First-principles data

Q: What does rev-vdW-DF2 give for the band of the antisymmetric Ir-C stretch of CH bonded to two C and Ir (mixed with the skeletal bend at CH bonded to two C and Ir; one mode per cell) at the reacting site after the step O-H* + Ir(MeCp)(chd) → O-Ir(chd)* + MeCpH (chd = 1,3-cyclohexadiene) on (101)-oriented alpha-cristobalite SiO2 with 4.9 Q3 Si-OH surface sites per nm² (lateral cell size 1.6 nm²) (remark: such values missed their lab check in r2SCAN+rVV10; the product may have lower forms)?
A: The harmonic vibrational wavenumber ν̃ is 453 cm^-1.